First-principles data

- FeSSb (space group P2_1/c, monoclinic): r2SCAN computed smallest direct gap 0.848 eV
- Li2CS3 (space group P21/m): rVV10 K0 26 GPa
- tristrontium aluminate (space group I4/mmm, tetragonal): r2SCAN formation energy per atom -3.17 eV atom⁻¹; vs observed: Sr3Al2O6 (Pa-3): formation enthalpy = -3.3303 eV/atom (298 K)
- In2S2Se (space group Immm, orthorhombic): PBEsol polycrystalline shear modulus in the Voigt-Reuss-Hill approximation 25.43 GPa, VRH Young's modulus 65.12 GPa, Poisson's ratio (Hill) 0.280, longitudinal wave velocity of the polycrystalline aggregate 4.046 km s⁻¹, S-wave velocity of the polycrystalline material 2.235 km s⁻¹